Calculated properties

compound; symmetry; theory; Drude plasma energy (in the basal plane) [eV]; Drude plasma energy (along c) [eV]; resistivity times mean free path, ρλ (mean over directions) [10⁻¹⁶ Ω m²]; resistivity times mean free path, ρλ (in the basal plane) [10⁻¹⁶ Ω m²]; resistivity times mean free path, ρλ (along c) [10⁻¹⁶ Ω m²]
Ba2AuCu2; No. 166; PBEsol; 3.346; 2.134; 23.41; 20.16; 34.49